DFT results

| Crystal | Method | Remark | Hopping rate per path along the step edge, at its foot, at 25 °C [s⁻¹] | Hopping rate per path along the step edge, at its foot, at 100 °C [s⁻¹] | Hopping rate per path along the step edge, at its foot, at 250 °C [s⁻¹] | Hopping rate per path along the step edge, at its foot, at 400 °C [s⁻¹] |
|---|---|---|---|---|---|---|
| a single Al adatom at a B step (with a triangular microfacet), with Co in every second site of its edge, of Al(111) | transition-state theory on PBEsol | the same calculation in r2SCAN+rVV10 missed its lab check on barriers; the adatom is metastable, as it's lower once it enters or rearranges the surface; the adatom is partly embedded, or the surface buckles under it; the clean slab's structure differs between functionals; the added element's arrangement is assumed | 0.0037 | 4.1 | 12000 | 1e+06 |
| a single Ta adatom at a close-packed step of Ni(100) | transition-state theory on r2SCAN+rVV10 with RPBE's prefactor | this method missed its lab check on barriers; the adatom is metastable, as it's lower once it enters or rearranges the surface | 7300 | 380000 | 3.4e+07 | 4.1e+08 |
| isolated Ni adatom at the B-type step (triangular microfacet) on Os(0001) | transition-state theory on RPBE with r2SCAN+rVV10's prefactor | the same calculation in r2SCAN+rVV10 missed its lab check on barriers | 4100 | 180000 | 1.4e+07 | 1.5e+08 |
| single Sb adatom at a square-microfacet (A-type) step on the Pt(111) surface | transition-state theory on PBEsol | the same calculation in r2SCAN+rVV10 missed its lab check on barriers | 13 | 2400 | 970000 | 2.7e+07 |
| isolated Hf adatom at the B-type step (triangular microfacet) on Ir(111) | transition-state theory on PBEsol with r2SCAN+rVV10's prefactor | the same calculation in r2SCAN+rVV10 missed its lab check on barriers | 16 | 2500 | 810000 | 2e+07 |
| a single Al adatom at a B step (with a triangular microfacet) of Ru(0001) | transition-state theory on RPBE with PBEsol's prefactor | the same calculation in r2SCAN+rVV10 missed its lab check on barriers | 5.7e+07 | 5.1e+08 | 6.2e+09 | 2.5e+10 |
| a single Ru adatom at a B step (with a triangular microfacet) of Pd(111) | transition-state theory on PBEsol | the same calculation in r2SCAN+rVV10 missed its lab check on barriers; the adatom is metastable, as it's lower once it enters or rearranges the surface | 250 | 25000 | 4.9e+06 | 9.1e+07 |
| a single Bi adatom at a close-packed step of W(110) | transition-state theory on RPBE with r2SCAN+rVV10's prefactor | the same calculation in r2SCAN+rVV10 missed its lab check on barriers | 310000 | 6.6e+06 | 2.1e+08 | 1.5e+09 |